Calculated properties

SrPbTi2O6 (space group P4mm, no. 99) by r²SCAN → calculated VBM–CBM gap 2.22 eV; vs measured: Pb0.5Sr0.5TiO3 (alloy): optical gap = 3.55 eV (film)